- rhombohedral VCoNiSi3 (R3m, No. 160), uniaxial strain ∥ [0001]: +3.6%: LDA density of states within about 0.4 eV of the Fermi energy 0.541 states/eV per atom
- rhombohedral TaNb3Co8 (R3m, No. 160): PET-OMat-S (machine-learned potential) bulk modulus B0 207 GPa
- orthorhombic TiCoCuAl (Pmmm, No. 47), with the lattice vectors of TiCoPtAl: LAK density of states within about 0.2 eV of the Fermi energy 0.691 states/eV per atom, average electron speed at the Fermi level 3.291 10⁵ m/s, spin polarisation in the vicinity of the Fermi level 7.09 %, maximum site-projected spin moment 1.742 μ_B
- SbB3N4 (Imm2): GFN1-xTB (tight binding) lowest zone-centre optic mode frequency (negative when imaginary) -131.7 cm-1
- orthorhombic BaCaZr2O6 (Pmm2, No. 25): MACE-MPA-0 (machine-learned potential) Hill-averaged shear modulus GH 58.06 GPa, E_VRH 151.4 GPa, Poisson's ratio (Hill) 0.304, vL (polycrystal) 6.425 km/s, transverse wave speed cT in a polycrystalline solid 3.408 km/s, Debye temperature (elastic) 458.3 K
- tetragonal Fe2ZrSi2 (I4/mmm, No. 139), +1.2% biaxial strain parallel to (001): PBE calculated energy gap 0.00 eV
- rhombohedral IrPt (R-3m, No. 166), with the lattice vectors of IrCo: LDA average nearest-neighbor distance ⟨dNN⟩ 2.548 Å, average of the 12 shortest interatomic distances from the Pt site 2.580 Å
- rhombohedral ZnGeN2 (R3m, No. 160), +1.6% biaxial strain parallel to (0001): PBEsol lowest zone-centre optic mode frequency (negative when imaginary) 122.5 cm-1
- TiSi3O8 (R3m), -4.5% uniaxial strain along [1-100]: PBEsol harmonic average of the effective mass of holes over crystal directions 1.401 m_e, energy difference ΔE with respect to the unstrained lattice 13.07 meV atom⁻¹, tension-positive uniaxial stress -4.671 GPa
- trigonal Cd2SeTe (P3m1, No. 156): PBE atomic volume 33.1 Å³ per atom
- tetragonal Li4SrSe2Br2 (P4/mmm, No. 123), uniaxial strain ∥ [110]: -1.5%: PBE average electron effective mass 0.67 m_e
- GeSi5 (P2/m): PBE atomic volume 20.9 Å³ per atom